Computed values

crystal & symmetry & case & theory & remark & conduction-band effective mass [mₑ] & observed \\
\hline
ε-GaSe & - & - & PBE+D3 & - & 0.10 & GaSe (phase not stated): electron mass 0.5 m_e (in the basal plane, indirect-gap conduction band minimum) \\
LiInAg₆O₄ & R3̄m & - & LDA & - & 0.33 & - \\
K₄Mg₄Sb₃As & I4mm & - & PBEsol & - & 0.15 & - \\
alpha-GeS & - & two-dimensional structure, 1-layer-thick film & r²SCAN & doubtful & 0.29 & - \\
Cd₄Mg₄Se₃Te₅ & Pm & - & PW91 & - & 0.13 & - \\
Rb₃TlGa₄Se₄Te₄ & C222 & - & PBEsol & - & 0.29 & - \\
MnCdV₂O₇ & C2 & - & r²SCAN & - & 1.96 & - \\
Li₂TaNbN₄ & C2/m & - & LDA & doubtful & 0.48 & - \\
Al3AsN2 & Cmc21 & - & BLYP & - & 0.35 & - \\
SnMgO₂ & Aem2 & - & GLLB-SC & - & 0.44 & - \\
Sc₃Ga₂Al₃N₈ & Pm & - & WC & - & 0.30 & - \\
TiGeSi₂N₄O₂ & P1 & - & PBE & doubtful & 1.49 & - \\